compound & space group & method & result \\
\hline
C$_{11}$H$_{10}$AuCl$_4$N & P$\bar{1}$, #2 & HSE06 & calculated minimum direct band gap 1.77 eV; calculated electronic band gap E$_g$ with SOC included 1.83 eV; calculated E$_g$^dir (with SOC) 1.84 eV \\
Fe$_2$CrGe & F$\bar{4}$3m, #216 & r2SCAN & average QTAIM charge of Fe 0.03 e; average QTAIM charge of Cr 0.57 e; average QTAIM charge of Ge -0.62 e \\